Computed values

Within LAK on r2SCAN geometries, a Zn atom (bonded to 4 O; 2.37 Å from the defect) at an O vacancy holding two H (charge +2; as one H on metal and a hydroxyl; the missing O was bonded to 2 Ga and 1 Zn; nearest metals Ga at 1.9 Å, Ga at 1.9 Å, Ga at 2.9 Å, Zn at 3.0 Å and Zn at 3.3 Å) in amorphous Ga-Zn oxide (Ga:Zn = 1:2) (remark: such values missed their lab check; a learned potential made the glass) is found to have a quadrupole coupling C_Q of ⁶⁷Zn of -16.1 MHz.

Within DFT (r2SCAN), a Zn atom (with a share of the trapped electrons; neighbours O at 1.99, 2.00 and 2.19 Å; nearest metal Ga at 2.44 Å; 1.75 Å from the defect) at an O vacancy (charge 0; the missing O was bonded to 1 Ga and 3 Zn; nearest metals Ga at 1.6 Å, Zn at 1.7 Å, Zn at 2.6 Å, Zn at 2.8 Å and Ga at 3.2 Å) in gallium zinc oxide (amorphous, 1 Ga per 5 Zn) (remark: such values missed their lab check; a learned potential made the glass) is found to have a quadrupole coupling C_Q of ⁶⁷Zn of 25.7 MHz and a field-gradient asymmetry η of 0.81.